rhombohedral CaSb2ZrO6 (space group R3, rhombohedral) by HSEsol -> computed band gap Eg 4.39 eV